Computed values

Compound; Symmetry; Functional; Result
monoclinic La2AuZnAg2; Cm, no. 8; DFT (r2SCAN); "mean distance from Ag to its 3 nearest neighbours 2.753 Å; mean distance from Zn to its 3 nearest neighbours 2.652 Å"
monoclinic Ba2LiAgP2; C2/m, no. 12; hybrid DFT (HSE06); "mean distance from Ag to its 3 nearest neighbours 2.622 Å; mean distance from Li to its 3 nearest neighbours 2.574 Å"